the aqueous cleavage of the Si-O bond of Si(SiH3)3-OH (a cluster model of silicon) by F⁻, 3 further explicit waters, etchant at 1 mol/L, associative path
functional: ωB97M-V/SMD//B3LYP-D4
remark: this method missed its lab check; rough, as its top isn't a saddle
log10 of the reaction rate per bond in 1/s from the Eyring equation at 25 °C with 1 M etchant: -1.7
per-bond log_10(k_TST/L mol⁻¹ s⁻¹) at 25 °C in the dilute limit: -1.7

aqueous cleavage of the Si-B bond of SiF3-BH3⁻ (a cluster model of boron-doped silicon) by water, +3 explicit H2O, pure H2O, associative
functional: ωB97M-V/C-PCM//B3LYP-D4
remark: this method missed its lab check; the change with temperature is unreliable
log10 of the Eyring rate constant per bond (s⁻¹) in pure water at 80 °C: -9.8
log10 of the Eyring rate constant per bond (s⁻¹) in pure water at 160 °C: -7.2

Si-Si bond cleavage in SiH(SiH₃)₂-SiH₃ (a cluster model of silicon) by OH⁻ in aqueous solution, associative pathway, 3 additional explicit waters, etchant concentration 1 mol/L
functional: ωB97M-V/C-PCM//B3LYP-D4
remark: this method missed its lab check; the change with temperature is unreliable
log10 of the reaction rate per bond in 1/s from the Eyring equation at 80 °C with 1 M etchant: 4.2

Si–Si hydrolysis of SiH₂(OH)-SiH₃ (silicon cluster model, aqueous, NH₃-assisted), associative pathway, 3 additional explicit waters, etchant concentration 1 mol/L
functional: PBE0-D3(BJ)/SMD//B3LYP-D4
remark: this method missed its lab check; the change with temperature is unreliable
log10 of the reaction rate per bond in 1/s from the Eyring equation at 80 °C with 1 M etchant: 3.6

the aqueous cleavage of the Sn-N bond of Sn(OH)3-NHSn(OH)3 (a cluster model of the oxidised surface of a nitride of Sn) by HF2⁻, 3 further explicit waters, etchant at 1 mol/L, a path on which the metal first binds the new group
functional: PBE0-D3(BJ)/SMD//B3LYP-D4
remark: this method missed its lab check; the change with temperature is unreliable; the metal has fewer neighbors than in many solids, so may react far more easily than its film; the metal may hold too few waters; ωB97M-V's barriers on metals are below measured ones; forms with a further bridge, which can be much lower, were left out
log10 of the reaction rate per bond in 1/s from the Eyring equation at 80 °C with 1 M etchant: 2.4

water-induced W–O bond scission in aqueous WO₂(OH)-OWO₂OH (a molecular model of WO₃), hydrolyzed in pure water, 2 more waters included explicitly
functional: LC-ωPBE-D3(BJ)/SMD//B3LYP-D4
remark: this method missed its lab check; the change with temperature is unreliable; rough, as its top isn't a saddle; the metal has fewer neighbors than in many solids, so may react far more easily than its film; the metal may hold too few waters; ωB97M-V's barriers on metals are below measured ones; forms with a further bridge, which can be much lower, were left out
log10 of the Eyring rate constant per bond (s⁻¹) in pure water at 80 °C: 9.2
log10 of the Eyring rate constant per bond (s⁻¹) in pure water at 160 °C: 9.9

the aqueous cleavage of the Si-O bond of SiF3-OSi(OH)3 (a cluster model of SiO2) by water, 4 further explicit waters, in pure water, associative path
functional: PBE0-D3(BJ)/SMD//B3LYP-D4
remark: this method missed its lab check; the change with temperature is unreliable
log10 of the Eyring rate constant per bond (s⁻¹) in pure water at 80 °C: 5.6
log10 of the Eyring rate constant per bond (s⁻¹) in pure water at 160 °C: 5.1

aqueous cleavage of the Sn-O bond of Sn(OH)3-OSn(OH)2CH3 (a cluster model of a tin-oxo resist) by acid hydrolysis with H3O⁺, 3 additional explicit water molecules, 1 M etchant, hydrolysis
functional: LC-ωPBE-D3(BJ)/SMD//B3LYP-D4
remark: this method missed its lab check; the change with temperature is unreliable; the metal has fewer neighbors than in many solids, so may react far more easily than its film; the metal may hold too few waters; ωB97M-V's barriers on metals are below measured ones; forms with a further bridge, which can be much lower, were left out
log10 of the reaction rate per bond in 1/s from the Eyring equation at 80 °C with 1 M etchant: 8.1
log10 of the reaction rate per bond in 1/s from the Eyring equation at 160 °C with 1 M etchant: 8.8

H₃PO₄ attack on a GaF₂(H₂O)-OGa(OH)₂(H₂O) cluster representing Ga₂O₃ with Ga–O bond rupture in aqueous medium, extra explicit waters: 3, etchant: 1 M, path: new group binds to the metal first
functional: ωB97M-V/C-PCM//B3LYP-D4
remark: this method missed its lab check; the change with temperature is unreliable; the metal has fewer neighbors than in many solids, so may react far more easily than its film; the metal may hold too few waters; ωB97M-V's barriers on metals are below measured ones; forms with a further bridge, which can be much lower, were left out
log10 of the reaction rate per bond in 1/s from the Eyring equation at 80 °C with 1 M etchant: 7.9
log10 of the reaction rate per bond in 1/s from the Eyring equation at 160 °C with 1 M etchant: 8.7

Si-O bond scission at a Si(OH)-O vertex of a Si₄O₆ cage with H at all other vertices, by H₃PO₄ in aqueous solution (SiO₂ cluster model), associative pathway, 3 additional explicit waters, etchant concentration 1 mol/L
functional: ωB97M-V/C-PCM//B3LYP-D4
remark: this method missed its lab check; the change with temperature is unreliable
log10 of the reaction rate per bond in 1/s from the Eyring equation at 80 °C with 1 M etchant: 2.2
log10 of the reaction rate per bond in 1/s from the Eyring equation at 160 °C with 1 M etchant: 2.1

H₃O⁺-promoted hydrolysis in water of the Ti-O bond in Ti(OSiH₃)₂(OH)-OSiH₃, a cluster model of titanium silicate, 3 additional explicit water molecules, 1 M etchant, hydrolysis
functional: ωB97M-V/C-PCM//B3LYP-D4
remark: this method missed its lab check; the change with temperature is unreliable; the metal has fewer neighbors than in many solids, so may react far more easily than its film; the metal may hold too few waters; ωB97M-V's barriers on metals are below measured ones; forms with a further bridge, which can be much lower, were left out
log10 of the reaction rate per bond in 1/s from the Eyring equation at 80 °C with 1 M etchant: 3.0
log10 of the reaction rate per bond in 1/s from the Eyring equation at 160 °C with 1 M etchant: 2.7

aqueous cleavage of the Si-O bond of SiH2(SiH3)-OH (a cluster model of silicon) by water (helped by H3PO4), associative pathway, 3 additional explicit waters, etchant concentration 1 mol/L
functional: PBE0-D3(BJ)/SMD//B3LYP-D4
remark: this method missed its lab check; the change with temperature is unreliable
log10 of the reaction rate per bond in 1/s from the Eyring equation at 80 °C with 1 M etchant: 2.3
log10 of the reaction rate per bond in 1/s from the Eyring equation at 160 °C with 1 M etchant: 2.6

hydrolysis of the Ge–O bond of Ge(OH)₃-OH in aqueous solution, +3 explicit H2O, pure H2O, associative
functional: PBE0-D3(BJ)/SMD//B3LYP-D4
remark: this method missed its lab check; the change with temperature is unreliable
log10 of the Eyring rate constant per bond (s⁻¹) in pure water at 80 °C: 2.8
log10 of the Eyring rate constant per bond (s⁻¹) in pure water at 160 °C: 2.9

HF attack on a WO₂(OH)-OWO₂OH cluster representing WO₃ with W–O bond rupture in aqueous medium, 1 further explicit water, etchant at 1 M, pathway in which the metal is attacked first by the new group
functional: ωB97M-V/C-PCM//B3LYP-D4
remark: this method missed its lab check; the change with temperature is unreliable; the vibrations don't confirm a saddle; the metal has fewer neighbors than in many solids, so may react far more easily than its film; the metal may hold too few waters; ωB97M-V's barriers on metals are below measured ones; forms with a further bridge, which can be much lower, were left out
log10 of the reaction rate per bond in 1/s from the Eyring equation at 80 °C with 1 M etchant: 5.4

water-induced In–As bond scission in aqueous In(OH)₂(H₂O)-AsH₂ (a molecular model of InAs), hydrolyzed in pure water, 3 more waters included explicitly
functional: r2SCAN-D4/SMD//B3LYP-D4
remark: this method missed its lab check; the change with temperature is unreliable; the metal has fewer neighbors than in many solids, so may react far more easily than its film; the metal may hold too few waters; ωB97M-V's barriers on metals are below measured ones
log10 of the Eyring rate constant per bond (s⁻¹) in pure water at 80 °C: -1.1

SiH(GeH₃)(OH)-H + HO₂⁻ reaction (Si-H oxidation in water, cluster model of SiGe), 1 M etchant, +3 explicit H2O, multi-step oxidation
functional: PBE0-D3(BJ)/SMD//B3LYP-D4
remark: this method missed its lab check; the change with temperature is unreliable
log10 of the reaction rate per bond in 1/s from the Eyring equation at 80 °C with 1 M etchant: 4.8

HF attack on a Hf(OH)₃-OHf(OH)₃ cluster representing HfO₂ with Hf–O bond rupture in aqueous medium, 1 further explicit water, etchant at 1 M, pathway in which the metal is attacked first by the new group
functional: LC-ωPBE-D3(BJ)/SMD//B3LYP-D4
remark: this method missed its lab check; the change with temperature is unreliable; the metal has fewer neighbors than in many solids, so may react far more easily than its film; the metal may hold too few waters; ωB97M-V's barriers on metals are below measured ones; forms with a further bridge, which can be much lower, were left out
log10 of the reaction rate per bond in 1/s from the Eyring equation at 80 °C with 1 M etchant: 2.9

the aqueous oxidation of the Si-Ge bond of Si(OH)2F-GeH3 (a cluster model of SiGe) by H2O2, 3 further explicit waters, etchant at 1 mol/L, multistep oxidation
functional: ωB97M-V/C-PCM//B3LYP-D4
remark: this method missed its lab check; the change with temperature is unreliable; ωB97M-V's barriers for Ge and SiGe are far above those from measured etch rates
log10 of the reaction rate per bond in 1/s from the Eyring equation at 80 °C with 1 M etchant: -2.0

Si–Ge bond oxidation in SiH₂(GeH₃)-GeH₃ (SiGe cluster model) by aqueous HOCl, concerted oxidation with 3 additional explicit waters, etchant concentration 1 mol L⁻¹
functional: LC-ωPBE-D3(BJ)/SMD//B3LYP-D4
remark: this method missed its lab check; the change with temperature is unreliable; only the oxidant's O transfer was searched, and its Cl transfer may be much faster; ωB97M-V's barriers for Ge and SiGe are far above those from measured etch rates
log10 of the reaction rate per bond in 1/s from the Eyring equation at 80 °C with 1 M etchant: -6.7

aqueous cleavage of the Ge-Ge bond of GeH2-Ge on an edge of a ten-atom cage cut from germanium and capped with H, as on a (100) face (a cluster model of germanium) by F⁻, with 3 extra water molecules treated explicitly, 1 mol L⁻¹ etchant, direct pathway involving no adduct
functional: LC-ωPBE-D3(BJ)/SMD//B3LYP-D4
remark: this method missed its lab check; the change with temperature is unreliable; ωB97M-V's barriers for Ge and SiGe are far above those from measured etch rates
log10 of the reaction rate per bond in 1/s from the Eyring equation at 80 °C with 1 M etchant: -14.2

the aqueous oxidation of the Si-C bond of Si(OH)2F-CH2SiH3 (a cluster model of SiC or SiCO) by peracetic acid, 3 further explicit waters, etchant at 1 mol/L, multistep oxidation
functional: LC-ωPBE-D3(BJ)/SMD//B3LYP-D4
remark: this method missed its lab check; the change with temperature is unreliable
log10 of the reaction rate per bond in 1/s from the Eyring equation at 80 °C with 1 M etchant: -14.9

aqueous-phase reaction Ge(SiH₃)₂(OH)-GeH₃ + HF₂⁻ (Ge–Ge cleavage, SiGe cluster model), with 3 extra water molecules treated explicitly, 1 mol L⁻¹ etchant, direct pathway involving no adduct
functional: PBE0-D3(BJ)/SMD//B3LYP-D4
remark: this method missed its lab check; ωB97M-V's barriers for Ge and SiGe are far above those from measured etch rates
log10 of the reaction rate per bond in 1/s from the Eyring equation at 25 °C with 1 M etchant: -10.2

the aqueous cleavage of the Si-C bond of Si(OH)3-CH3 (a cluster model of a low-k organosilicate) by acid hydrolysis with H3O⁺, 6 further explicit waters, etchant at 1 mol/L, dissociative path
functional: r2SCAN-D4/SMD//B3LYP-D4
remark: this method missed its lab check; the change with temperature is unreliable; probably too high, as the hydronium must stay beside the bond
log10 of the reaction rate per bond in 1/s from the Eyring equation at 80 °C with 1 M etchant: -11.7
log10 of the reaction rate per bond in 1/s from the Eyring equation at 160 °C with 1 M etchant: -8.9

the aqueous cleavage of the Ti-N bond of Ti(OH)3-NHTi(OH)3 (a cluster model of the oxidised surface of a nitride of Ti) by HO2⁻ (keeping its O-O bond), 3 further explicit waters, etchant at 1 mol/L, a path on which the metal first binds the new group
functional: ωB97M-V/C-PCM//B3LYP-D4
remark: this method missed its lab check; the change with temperature is unreliable; the metal has fewer neighbors than in many solids, so may react far more easily than its film; the metal may hold too few waters; ωB97M-V's barriers on metals are below measured ones; forms with a further bridge, which can be much lower, were left out
log10 of the reaction rate per bond in 1/s from the Eyring equation at 80 °C with 1 M etchant: 10.7

Ge–Si bond oxidation in GeHF₂-SiH₃ (SiGe cluster model) by aqueous H₂O₂, 1 M etchant, +3 explicit H2O, multi-step oxidation
functional: PBE0-D3(BJ)/SMD//B3LYP-D4
remark: this method missed its lab check; the change with temperature is unreliable; ωB97M-V's barriers for Ge and SiGe are far above those from measured etch rates
log10 of the reaction rate per bond in 1/s from the Eyring equation at 80 °C with 1 M etchant: 0.9

the aqueous cleavage of the Si-O bond of SiF3-OTi(OH)3 (a cluster model of a silicate of Ti) by F⁻, 3 further explicit waters, etchant at 1 mol/L, associative path
functional: ωB97M-V/C-PCM//B3LYP-D4
remark: this method missed its lab check; the change with temperature is unreliable; the metal has fewer neighbors than in many solids, so may react far more easily than its film; the metal may hold too few waters; forms with a further bridge, which can be much lower, were left out
log10 of the reaction rate per bond in 1/s from the Eyring equation at 80 °C with 1 M etchant: 5.4

aqueous cleavage of the Si-B bond of SiF3-BH3⁻ (a cluster model of boron-doped silicon) by HF, associative pathway, 3 additional explicit waters, etchant concentration 1 mol/L
functional: PBE0-D3(BJ)/SMD//B3LYP-D4
remark: this method missed its lab check; the change with temperature is unreliable
log10 of the reaction rate per bond in 1/s from the Eyring equation at 80 °C with 1 M etchant: -6.2

rupture of the Si–N linkage upon HF₂⁻ attack on SiF₃–NHSiH₃ (a molecular model of silicon nitride) in aqueous media, associative pathway, 6 additional explicit waters, etchant concentration 1 mol/L
functional: LC-ωPBE-D3(BJ)/SMD//B3LYP-D4
remark: this method missed its lab check; the change with temperature is unreliable; rough, as its top isn't a saddle; ωB97M-V's Si-N barriers are far below those from measured etch rates
log10 of the reaction rate per bond in 1/s from the Eyring equation at 80 °C with 1 M etchant: 7.2

Si–H bond cleavage in SiH₂(OH)-H by OH⁻ in aqueous solution, associative pathway, 3 additional explicit waters, etchant concentration 1 mol/L
functional: LC-ωPBE-D3(BJ)/SMD//B3LYP-D4
remark: this method missed its lab check; the change with temperature is unreliable
log10 of the reaction rate per bond in 1/s from the Eyring equation at 80 °C with 1 M etchant: 3.8

H₂F₃⁻ attack on cluster-modeled low-k organosilicate (Si(CH₃)(OH)₂-OSi(OH)₃) in water with Si-O bond rupture, associative pathway, 3 additional explicit waters, etchant concentration 1 mol/L
functional: ωB97M-V/C-PCM//B3LYP-D4
remark: this method missed its lab check; the change with temperature is unreliable
log10 of the reaction rate per bond in 1/s from the Eyring equation at 80 °C with 1 M etchant: 0.9

reaction in water in which HO₂⁻ retains its O–O bond while cleaving the Ti–O bond of a Ti(OH)₃-OTi(OH)₃ cluster used to model TiO₂, extra explicit waters: 3, etchant: 1 M, path: new group binds to the metal first
functional: ωB97M-V/C-PCM//B3LYP-D4
remark: this method missed its lab check; the change with temperature is unreliable; the metal has fewer neighbors than in many solids, so may react far more easily than its film; the metal may hold too few waters; ωB97M-V's barriers on metals are below measured ones; forms with a further bridge, which can be much lower, were left out
log10 of the reaction rate per bond in 1/s from the Eyring equation at 80 °C with 1 M etchant: 7.6

H₃PO₄-mediated aqueous Si–O bond hydrolysis in the Si(NH₂)₂(OH)-OSiH₃ cluster model of SiO_xN_y, associative pathway, 3 additional explicit waters, etchant concentration 1 mol/L
functional: LC-ωPBE-D3(BJ)/SMD//B3LYP-D4
remark: this method missed its lab check; probably overstates the barrier, as another protonated group would leave first
log10 of the reaction rate per bond in 1/s from the Eyring equation at 25 °C with 1 M etchant: 2.2